DFT results

When a neutral Mn vacancy in Au5MnZn2 (space group Pbam) (32-atom cell) is calculated with r²SCAN+rVV10, the density of states within about 0.4 eV of the Fermi level is 0.311 states/eV per atom, the spin polarisation near the Fermi level is -7.20 %, the net spin moment of the cell is 12.99 μB and the largest spin moment on one atom is 4.257 μB.

We ran PBEsol on substitutional Hg on the Al site (3-fold site) in Al5LaRh (space group P4/mmm) (1 in 20) and found that its density of states within about 0.4 eV of the Fermi level is 0.308 states/eV per atom.

When AlNi7 (space group Fm-3m) is calculated with PBEsol, the density of states within about 0.4 eV of the Fermi level is 1.288 states/eV per atom, the spin polarisation near the Fermi level is -36.66 % and the largest spin moment on one atom is 0.455 μB.

We ran LDA on Lu4SSe3 (space group Pm-3m) and found that its density of states within about 0.4 eV of the Fermi level is 0.440 states/eV per atom.

We ran r²SCAN on neutral Ge on the Al site (11-fold site) in Al6Ge2Pd (space group P31m) (27-atom cell) and found that its density of states within about 0.4 eV of the Fermi level is 0.290 states/eV per atom.

When substitutional Ni on the Pd site (14-fold site) in BPd3 (space group Pnma) (1 in 24) is calculated with r²SCAN, the density of states within about 0.4 eV of the Fermi level is 0.376 states/eV per atom.

When MgMoF6 (space group R-3) is calculated with r²SCAN (remark: doubtful: it relaxed to a cell whose proportions differ from the given one's by over 8%), the density of states within about 0.4 eV of the Fermi level is 0.229 states/eV per atom, the spin polarisation near the Fermi level is 100 % and the largest spin moment on one atom is 1.286 μB.

We ran LDA on a neutral C interstitial in Ir7Ga (space group Fm-3m) (32-atom cell) and found that its density of states within about 0.4 eV of the Fermi level is 0.826 states/eV per atom.

We ran PBEsol on In substituting for As in Cu3AsS4 (space group I-42m) (1 in 4) and found that its density of states within about 0.4 eV of the Fermi level is 0.391 states/eV per atom.

When a neutral Bi vacancy (site 2 of 4) in Ag3Bi8Ca4 (space group P-4m2) (30-atom cell) is calculated with BLYP, the density of states within about 0.4 eV of the Fermi level is 0.463 states/eV per atom.

We ran r²SCAN+SOC on a neutral Mg vacancy in SrMgZnGe2 (space group I-4m2) (25-atom cell) and found that its density of states within about 0.4 eV of the Fermi level is 0.224 states/eV per atom.

When BaCdPdRh (space group Pmn21) is calculated with r²SCAN+D3(BJ), the density of states within about 0.4 eV of the Fermi level is 0.594 states/eV per atom.